Simulation summary

With PBE+D3(BJ), we obtain for MgSn5O6 in P4mm (-1.2% biaxial strain parallel to (001)) (remark: doubtful: the gap is so narrow that the bands may be inverted) a hole effective mass (harmonic mean over directions) of 1.188 m_0.
Calculations on ScAlGa2N4 in Pm with DFT-PBEsol yield a hole effective mass (harmonic mean over directions) of 1.361 m_0.
With DFT-r2SCAN, we obtain for K2PdCl4 in P4/mmm (+1.2% biaxial strain in the (100) plane) (remark: doubtful) a hole effective mass (harmonic mean over directions) of 2.808 m_0.
With LAK, we obtain for Ca2HfSnO6 in Amm2 (remark: doubtful) a hole effective mass (harmonic mean over directions) of 1.652 m_0.
Calculations on Sc4SiO8 in C2/m (pressure: 1.5 GPa) with DFT-r2SCAN yield a hole effective mass (harmonic mean over directions) of 1.929 m_0.
With revPBE, we obtain for Mg2CdZnSe4 in C2/m (remark: doubtful) a hole effective mass (harmonic mean over directions) of 0.824 m_0.
With DFT (LDA), we obtain for a 2D form of ordered GeS0.5Se0.5 (+1.2% equibiaxial in-plane strain) a hole effective mass (harmonic mean over directions) of 0.376 m_0.
With DFT-PBEsol, we obtain for a 2D form of PbSnS2 (+0.75% equibiaxial in-plane strain) a hole effective mass (harmonic mean over directions) of 0.429 m_0.